YBiCr2O8 [F222] / r²SCAN+U / avg. Bader vol. (Y): 12.2 Å³ / avg. Bader vol. (Bi): 15.8 Å³ / avg. Bader vol. (Cr): 7.7 Å³ / avg. Bader vol. (O): 15.1 Å³
Ba4Mn3CmO12 [C2/m] / r²SCAN+U / mean atomic volume: 14.0 Å³ per atom
CuPd2O5 [C2/c] / r²SCAN+U / energy above the ground-state hull: 76 meV per atom / theoretical density: 6.92 g/cm^3
FeNi [Pmma] / r2SCAN / orbital-resolved DOS at EF for Fe 3d (eV⁻¹ per Fe atom): 0.48 / orbital-resolved DOS at EF for Ni 3d (eV⁻¹ per Ni atom): 0.32
Mn2Al9 [P21/c] / r2SCAN / free-carrier plasma frequency: 2.18 eV / Fermi velocity vF (rms): 2.46 ×10⁵ m/s / ρ·λ: 28.5 ×10⁻¹⁶ Ω m² / minimum plasma energy ħω_p: 1.96 eV / largest principal plasma frequency: 2.37 eV / resistivity × MFP along the best axis: 24.2 ×10⁻¹⁶ Ω m²
La3NbPd12 [P4/mmm] / r2SCAN / bulk modulus B0: 134 GPa
CuMnSb2Se5 [Cmc21] / r²SCAN+rVV10 / 11 component of the elastic stiffness tensor in Voigt notation: 76.0 GPa / 12 component of the elastic stiffness tensor in Voigt notation: 19.6 GPa / 13 component of the elastic stiffness tensor in Voigt notation: 34.5 GPa / 22 component of the elastic stiffness tensor in Voigt notation: 28.6 GPa / 23 component of the elastic stiffness tensor in Voigt notation: 15.1 GPa / 33 component of the elastic stiffness tensor in Voigt notation: 49.7 GPa
Pb3Zn3WO6(PO4)2 [P321] / r2SCAN / 11 component of the elastic stiffness tensor in Voigt notation: 122 GPa / 12 component of the elastic stiffness tensor in Voigt notation: 57.8 GPa / 13 component of the elastic stiffness tensor in Voigt notation: 65.8 GPa / 33 component of the elastic stiffness tensor in Voigt notation: 141 GPa / 44 component of the elastic stiffness tensor in Voigt notation: 30.1 GPa / 14 component of the elastic stiffness tensor in Voigt notation: 0.1 GPa
Mg2Ti4O9 [P-3c1] / r²SCAN+U / shear modulus G: 90.2 GPa / Young's modulus: 234 GPa / Poisson's ratio σ: 0.30 / theoretical density: 4.13 g/cm^3 / hydrostatic bulk modulus: 191 GPa / A^U: 0.14
TlZrF5 [P21/c] / r²SCAN + SOC / band gap Eg including spin-orbit coupling (r2SCAN): 4.94 eV
K3Pu2TiS6 [C2/m] / r2SCAN / number of electrons in occupied 3p states per K atom: 6.0 / occupied K 3p band center relative to the valence band maximum: -14.55 eV / number of electrons in occupied 6d states per Pu atom: 2.0 / number of electrons in occupied 5f states per Pu atom: 5.3 / occupied Pu 5f band center relative to the valence band maximum: -0.79 eV / number of electrons in occupied 3d states per Ti atom: 2.5
CsLuS2 [R-3m] / r²SCAN+rVV10 / conduction-band effective mass: 0.44 m_e